First-principles data

## barium borophosphate(10-10) slab [P3<sub>2</sub>21]
r2SCAN+rVV10 results
γ<sub>surf</sub>: 0.7 J/m^2

## TmRh6Si4 [#187], (11-21) face
r²SCAN results
γ<sub>surf</sub>: 2.1 J/m^2

## melilite-type strontium magnesium disilicate(101) slab
r²SCAN results
γ<sub>surf</sub>: 1.1 J/m^2

## SiSeS [C2/m], (301) surface
r2SCAN+rVV10 results
γ<sub>surf</sub>: 0.1 J/m^2